With r²SCAN+rVV10, we obtain for Sn₂Sb₂Te₅ [P3̄m1, #164] a mean energy of the filled antimony 5p states measured from the Fermi level of -4.19 eV, a 5s orbital population per Te atom (occupied states) of 1.8, a mean energy of the filled tellurium 5s states measured from the Fermi level of -11.61 eV, a 5p orbital population per Te atom (occupied states) of 4.2 and a mean energy of the filled tellurium 5p states measured from the Fermi level of -3.15 eV.

Calculations on MgInBi [Pnma] with r²SCAN+rVV10 yield a mean energy of the filled bismuth 6p states measured from the Fermi level of -2.93 eV.

Calculations on CuYbK₂Cl₆ [Fm3̄m, #225] with r²SCAN+rVV10 yield a mean energy of the filled copper 3d states measured from the Fermi level of -1.34 eV, a 3p orbital population per Cl atom (occupied states) of 5.6 and a mean energy of the filled chlorine 3p states measured from the Fermi level of -3.46 eV.

With r²SCAN+rVV10, we obtain for In4I4Br [C2/m] a mean energy of the filled bromine 4p states measured from the Fermi level of -3.49 eV.

With r²SCAN+rVV10, we obtain for Mo₂WTe₂S₄ [P3m1, #156] a mean energy of the filled tellurium 5p states measured from the Fermi level of -3.64 eV, a 3p orbital population per S atom (occupied states) of 4.3 and a mean energy of the filled sulfur 3p states measured from the Fermi level of -4.70 eV.

Calculations on Rh₄La₂AsP₃ [P4̄m2, #115] with r2SCAN yield a mean energy of the filled arsenic 4s states measured from the Fermi level of -11.96 eV, a 4p orbital population per As atom (occupied states) of 3.3, a mean energy of the filled arsenic 4p states measured from the Fermi level of -4.46 eV, a 3p orbital population per P atom (occupied states) of 3.5 and a mean energy of the filled phosphorus 3p states measured from the Fermi level of -4.40 eV.

Calculations on La₅As₄Se [C2/m, #12] with r²SCAN+rVV10 yield a mean energy of the filled arsenic 4p states measured from the Fermi level of -2.30 eV, a 4p orbital population per Se atom (occupied states) of 4.5 and a mean energy of the filled selenium 4p states measured from the Fermi level of -3.99 eV.

With r²SCAN+rVV10, we obtain for Bi₄GaSr₂ [I4/mmm, #139] a mean energy of the filled bismuth 6p states measured from the Fermi level of -2.27 eV.

With r2SCAN, we obtain for NiSiAsP2 [Cm] a mean energy of the filled arsenic 4p states measured from the Fermi level of -4.62 eV, a 3p orbital population per P atom (occupied states) of 3.5 and a mean energy of the filled phosphorus 3p states measured from the Fermi level of -4.67 eV.

With r2SCAN, we obtain for Ni₄La₃P₄ [Immm, #71] a mean energy of the filled phosphorus 3p states measured from the Fermi level of -4.01 eV.

Calculations on NpMn₂Li₃Se₆ [C2/m, #12] with r2SCAN yield a mean energy of the filled selenium 4p states measured from the Fermi level of -2.70 eV.

With r2SCAN, we obtain for SnY₆Se₃S₂ [C2/m, #12] a mean energy of the filled selenium 4p states measured from the Fermi level of -4.89 eV, a 3p orbital population per S atom (occupied states) of 4.6 and a mean energy of the filled sulfur 3p states measured from the Fermi level of -5.56 eV.

Calculations on MgEuBaTe₃ [Cmcm, #63] with r²SCAN+rVV10 yield a mean energy of the filled tellurium 5s states measured from the Fermi level of -11.63 eV, a 5p orbital population per Te atom (occupied states) of 5.0 and a mean energy of the filled tellurium 5p states measured from the Fermi level of -3.20 eV.

With r²SCAN+rVV10, we obtain for La4Sb2TeS [Imma] a mean energy of the filled antimony 5p states measured from the Fermi level of -2.35 eV, a 5s orbital population per Te atom (occupied states) of 1.6, a mean energy of the filled tellurium 5s states measured from the Fermi level of -12.13 eV, a 5p orbital population per Te atom (occupied states) of 4.3, a mean energy of the filled tellurium 5p states measured from the Fermi level of -3.94 eV and a 3p orbital population per S atom (occupied states) of 4.6.

Calculations on LaCoAs2 [Cmmm] with r2SCAN yield a mean energy of the filled arsenic 4s states measured from the Fermi level of -11.17 eV, a 4p orbital population per As atom (occupied states) of 3.6 and a mean energy of the filled arsenic 4p states measured from the Fermi level of -3.44 eV.

Calculations on GaHf₄C₃ [P6₃/mmc, #194] with r2SCAN yield a mean energy of the filled carbon 2p states measured from the Fermi level of -3.30 eV.

With r2SCAN, we obtain for GaV4S8 [F-43m] a mean energy of the filled sulfur 3p states measured from the Fermi level of -3.95 eV.

Calculations on Chevrel phase Mo₆YbSe₈ with r2SCAN yield a mean energy of the filled selenium 4p states measured from the Fermi level of -3.47 eV.

With r2SCAN, we obtain for SnHf₄C₂P [P6̄m2, #187] a mean energy of the filled carbon 2p states measured from the Fermi level of -3.53 eV, a 3p orbital population per P atom (occupied states) of 3.8 and a mean energy of the filled phosphorus 3p states measured from the Fermi level of -3.22 eV.

Calculations on PuTc4As2 [Cmmm] with r2SCAN yield a mean energy of the filled arsenic 4s states measured from the Fermi level of -12.19 eV, a 4p orbital population per As atom (occupied states) of 3.4 and a mean energy of the filled arsenic 4p states measured from the Fermi level of -4.45 eV.

With r2SCAN, we obtain for Sc2AlSnC [P4/mmm] a mean energy of the filled tin 5p states measured from the Fermi level of -2.98 eV, a 2p orbital population per C atom (occupied states) of 3.6 and a mean energy of the filled carbon 2p states measured from the Fermi level of -3.84 eV.

With r²SCAN+rVV10, we obtain for La₂PS [Pmmn, #59] a mean energy of the filled sulfur 3p states measured from the Fermi level of -4.44 eV.

Calculations on La₆GeP₂Te₃ [C2/m, #12] with r²SCAN+rVV10 yield a mean energy of the filled tellurium 5p states measured from the Fermi level of -3.48 eV.

With r²SCAN+rVV10, we obtain for U₃Rb₃GeSe₈ [R3̄m, #166] a mean energy of the filled germanium 4s states measured from the Fermi level of -6.92 eV, a 4p orbital population per Ge atom (occupied states) of 1.8, a 4p orbital population per Se atom (occupied states) of 4.6 and a mean energy of the filled selenium 4p states measured from the Fermi level of -2.92 eV.

Calculations on SnTi₄Se₈ [R3̄m, #166] with r2SCAN yield a mean energy of the filled selenium 4p states measured from the Fermi level of -3.46 eV.

Calculations on TlSrRb₂Sb₂ [Pmc2₁, #26] with r²SCAN+rVV10 yield a mean energy of the filled antimony 5s states measured from the Fermi level of -8.92 eV, a 5p orbital population per Sb atom (occupied states) of 4.3 and a mean energy of the filled antimony 5p states measured from the Fermi level of -1.96 eV.

With r²SCAN+rVV10, we obtain for Y₅SiBi₄ [I4/m, #87] a mean energy of the filled bismuth 6p states measured from the Fermi level of -1.79 eV.

Calculations on VSnMnSe₃ [Cmcm, #63] with r2SCAN yield a mean energy of the filled vanadium 3d states measured from the Fermi level of -1.40 eV, a 4p orbital population per Se atom (occupied states) of 4.7 and a mean energy of the filled selenium 4p states measured from the Fermi level of -3.20 eV.

With r2SCAN, we obtain for AgYbSb [Pnma, #62] a mean energy of the filled antimony 5s states measured from the Fermi level of -10.27 eV, a 5p orbital population per Sb atom (occupied states) of 3.9 and a mean energy of the filled antimony 5p states measured from the Fermi level of -3.29 eV.

Calculations on AuInSb2 [P2/m] with r²SCAN+rVV10 yield a mean energy of the filled antimony 5s states measured from the Fermi level of -9.39 eV, a 5p orbital population per Sb atom (occupied states) of 3.3 and a mean energy of the filled antimony 5p states measured from the Fermi level of -3.40 eV.

With r²SCAN+rVV10, we obtain for AuSn2GeTe4 [P2/m] a mean energy of the filled germanium 4s states measured from the Fermi level of -7.64 eV, a 4p orbital population per Ge atom (occupied states) of 2.2, a 5s orbital population per Te atom (occupied states) of 1.8, a mean energy of the filled tellurium 5s states measured from the Fermi level of -11.60 eV, a 5p orbital population per Te atom (occupied states) of 4.2 and a mean energy of the filled tellurium 5p states measured from the Fermi level of -3.28 eV.

Calculations on CaLaBi6 [P4/mmm] with r²SCAN+rVV10 yield a mean energy of the filled bismuth 6p states measured from the Fermi level of -2.73 eV.